{"formula": "Fe_6/AlN(10-10) (clean surface)", "case": "lowest form found, unreacted with the surface", "xc": "r²SCAN+rVV10", "remark": "this method missed its lab check; a larger cell may hold a lower, longer shape; the flat form isn't level", "binding energy per atom against isolated adatoms (positive if bound) [eV]": 0.81, "energy to detach one atom as an isolated adatom [eV]": 0.76, "energy per atom relative to the bulk metal [eV]": 1.35, "binding energy per atom against free atoms (positive if bound) [eV]": 3.54, "energy to split into adsorbed clusters of 4 and 2 atoms [eV]": 1.36, "energy to split into adsorbed clusters of 3 and 3 atoms [eV]": 1.58}
{"formula": "a 4-atom Sb cluster on hydroxylated monoclinic HfO2(-111), with 2.3 terminal OH and 2.3 bridging OH per nm²", "case": "lowest form found, unreacted with the surface", "xc": "rev-vdW-DF2", "remark": "the same calculation in r2SCAN+rVV10 missed its lab check", "binding energy per atom against isolated adatoms (positive if bound) [eV]": 1.64, "energy to detach one atom as an isolated adatom [eV]": 2.56, "binding energy per atom against free atoms (positive if bound) [eV]": 2.58, "energy to split into adsorbed clusters of 2 and 2 atoms [eV]": 2.00}
{"formula": "a 6-atom Ni cluster on TiN(111), with a full layer of F in the places of the next N", "case": "lowest form found, unreacted with the surface", "xc": "RPBE", "remark": "the same calculation in r2SCAN+rVV10 missed its lab check; a larger cell may hold a lower, longer shape; rests on an intact structure that is metastable against reacting with the surface; an idealized termination", "binding energy per atom against isolated adatoms (positive if bound) [eV]": 1.44, "energy to detach one atom as an isolated adatom [eV]": 2.39, "energy per atom relative to the bulk metal [eV]": 1.87, "binding energy per atom against free atoms (positive if bound) [eV]": 2.26, "energy to split into adsorbed clusters of 4 and 2 atoms [eV]": 3.13, "energy to split into adsorbed clusters of 3 and 3 atoms [eV]": 3.49}
{"formula": "Sn_2 cluster adsorbed on a freestanding MoS2 monolayer with a top-side S vacancy concentration of 1/16", "case": "lowest form found, unreacted with the surface", "xc": "DFT (PBEsol)", "remark": "the same calculation in r2SCAN+rVV10 missed its lab check; each separated part has a vacancy of its own; the flat form isn't level", "binding energy per atom against isolated adatoms (positive if bound) [eV]": -0.20, "energy to detach one atom as an isolated adatom [eV]": -0.40}
{"formula": "Ta4 cluster adsorbed on monolayer MoTe2", "case": "lowest form found, unreacted with the surface", "xc": "r²SCAN+rVV10", "remark": "this method missed its lab check; rests on an intact structure that is metastable against reacting with the surface; the program warned about an electronic state", "binding energy per atom against isolated adatoms (positive if bound) [eV]": 2.48, "energy to detach one atom as an isolated adatom [eV]": 3.83}
{"formula": "3-atom In cluster on the Pt(111) surface", "case": "lowest form found, unreacted with the surface", "xc": "DFT (PBEsol)", "remark": "the same calculation in r2SCAN+rVV10 missed its lab check", "binding energy per atom against isolated adatoms (positive if bound) [eV]": -0.08, "energy to detach one atom as an isolated adatom [eV]": -0.13, "binding energy per atom against free atoms (positive if bound) [eV]": 3.97}
{"formula": "W_3 supported on Si(100)(2×1)-Cl, two Cl per dimer (one on each dimer atom)", "case": "lowest form found, including any reaction with the surface", "xc": "rev-vdW-DF2", "remark": "the same calculation in r2SCAN+rVV10 missed its lab check; an atom lies within the surface; includes the cost of raising sunken adatoms to the surface; it reacts with the surface, and a lower structure may well be missing", "binding energy per atom against isolated adatoms (positive if bound) [eV]": 1.29}
{"formula": "Sb_2/GaAs(110) (clean surface)", "case": "lowest form found, unreacted with the surface", "xc": "DFT (PBEsol)", "remark": "the same calculation in r2SCAN+rVV10 missed its lab check", "binding energy per atom against isolated adatoms (positive if bound) [eV]": 0.43, "energy to detach one atom as an isolated adatom [eV]": 0.87, "binding energy per atom against free atoms (positive if bound) [eV]": 2.66}
{"formula": "Zn_3 cluster on an h-BN monolayer", "case": "lowest form found, unreacted with the surface", "xc": "DFT (PBEsol)", "remark": "the same calculation in r2SCAN+rVV10 missed its lab check", "binding energy per atom against isolated adatoms (positive if bound) [eV]": 0.19, "energy to detach one atom as an isolated adatom [eV]": 0.46, "energy per atom relative to the bulk metal [eV]": 1.34, "binding energy per atom against free atoms (positive if bound) [eV]": 0.25}
{"formula": "Mg_2 on Ru(0001)-(2×2)-O (0.25 ML, hcp sites)", "case": "lowest form found, unreacted with the surface", "xc": "r²SCAN+rVV10", "remark": "this method missed its lab check; rests on an intact structure that is metastable against reacting with the surface; the slab's magnetism may be an artefact", "binding energy per atom against isolated adatoms (positive if bound) [eV]": 0.06, "energy to detach one atom as an isolated adatom [eV]": 0.12, "energy per atom relative to the bulk metal [eV]": -0.76, "binding energy per atom against free atoms (positive if bound) [eV]": 2.57}
{"formula": "4-atom Bi nanocluster on a single-layer 1T-SnS2 nanosheet", "case": "lowest form found, unreacted with the surface", "xc": "r²SCAN+rVV10", "remark": "this method missed its lab check; the intact adatom is only metastable", "binding energy per atom against isolated adatoms (positive if bound) [eV]": 1.50, "energy to detach one atom as an isolated adatom [eV]": 2.27}
{"formula": "2-atom Nb cluster on the Ti(0001) surface", "case": "lowest form found, unreacted with the surface", "xc": "r²SCAN+rVV10", "remark": "this method missed its lab check; the slab's magnetism may be an artefact", "binding energy per atom against isolated adatoms (positive if bound) [eV]": 0.35, "energy to detach one atom as an isolated adatom [eV]": 0.69, "energy per atom relative to the bulk metal [eV]": 1.22, "binding energy per atom against free atoms (positive if bound) [eV]": 5.54}
{"formula": "Re_3/GaN(10-10) (clean surface)", "case": "lowest form found, unreacted with the surface", "xc": "rev-vdW-DF2", "remark": "the same calculation in r2SCAN+rVV10 missed its lab check; rests on an intact structure that is metastable against reacting with the surface", "binding energy per atom against isolated adatoms (positive if bound) [eV]": 1.27, "energy to detach one atom as an isolated adatom [eV]": 1.63}
{"formula": "Pt_5/θ-TaN(0001) with 1 ML NH occupying the next N sites", "case": "lowest form found, unreacted with the surface", "xc": "DFT (PBEsol)", "remark": "the same calculation in r2SCAN+rVV10 missed its lab check; a larger cell may hold a lower, longer shape; rests on an intact structure that is metastable against reacting with the surface; an idealized termination", "binding energy per atom against isolated adatoms (positive if bound) [eV]": 1.83, "energy to detach one atom as an isolated adatom [eV]": 2.76, "energy per atom relative to the bulk metal [eV]": 2.31, "energy to split into adsorbed clusters of 3 and 2 atoms [eV]": 3.02}
{"formula": "Ti_2 on β-Si3N4(10-10) (4.5 NH2 nm⁻² and 4.5 NH nm⁻²)", "case": "lowest form found, unreacted with the surface", "xc": "DFT (PBEsol)", "remark": "the same calculation in r2SCAN+rVV10 missed its lab check; may include a change of the surface itself; rests on an intact structure that is metastable against reacting with the surface; the flat form isn't level", "binding energy per atom against isolated adatoms (positive if bound) [eV]": 1.29, "energy to detach one atom as an isolated adatom [eV]": 2.59}
{"formula": "3-atom Re cluster on the Cu(111) surface", "case": "lowest form found, unreacted with the surface", "xc": "DFT (PBEsol)", "remark": "the same calculation in r2SCAN+rVV10 missed its lab check", "binding energy per atom against isolated adatoms (positive if bound) [eV]": 2.35, "energy to detach one atom as an isolated adatom [eV]": 3.56, "energy per atom relative to the bulk metal [eV]": 3.11, "binding energy per atom against free atoms (positive if bound) [eV]": 5.68}